We ran r2SCAN+rVV10 on MgC2 (P42/mnm, no. 136) and found that its theoretical density is 2.12 g/cm^3, its energy relative to competing phases is 313 meV/atom and its crystal binding energy relative to isolated atoms is 5.43 eV atom⁻¹. In experiments on it, the density is 2.1 g/cm³ (tetragonal).

When WSrBS5 (P-1, no. 2) is calculated with r2SCAN, the mean atomic volume is 22.5 A^3/atom.